DFT results

Formula; Symmetry; Functional; Volume [Å³ per atom]
Sc4ZnGa; C2/m; DFT-r2SCAN; 20.8